| crystal | space group | theory | result |
|---|---|---|---|
| PbCd2Te3 | Imm2 | N12 | mean electronic relative permittivity 8.571; long-wavelength refractive index (mean over directions) 2.928 |
| CdTlFI2 | P21/m | rVV10 | formation energy -1.3 eV per atom |
| Pb3SnSeTe3 | R3m | HSE06 | computed band gap 0.8 eV |
| In2Mg2NaBa | P-3m1 | LAK | formation energy -0.3 eV per atom |